Calculated properties

Within DFT-r2SCAN, Cs$_2$LiNd(BO$_3$)$_2$ (Pbcm, #57) is found to have an electron mass (along c) of 0.97 m_e, an electron mass (along b) of 1.2 m_e and an electron mass (along a) of 5.4 m_e. Ba2GdNbO6 (I4/m) was studied in DFT-r2SCAN, where its electron mass (in the ab plane) equals 0.99 m_e and its electron mass (along c) equals 0.49 m_e. Within r2SCAN+rVV10, AgCu$_2$Cl$_6$ (P$\bar{1}$, #2) is found to have an electron mass (at 22° from [1−1−1]) of 0.63 m_e, an electron mass (at 15° from [101]) of 2.0 m_e and an electron mass (at 11° from [11−1]) of 9.7 m_e. Within r2SCAN+rVV10, Ba$_2$Mg$_2$Sb$_3$ (C2/m, #12) is found to have an electron mass (along b) of 0.31 m_e, an electron mass (at 17° from the normal to the bc plane) of 0.43 m_e and an electron mass (at 17° from c) of 5.1 m_e.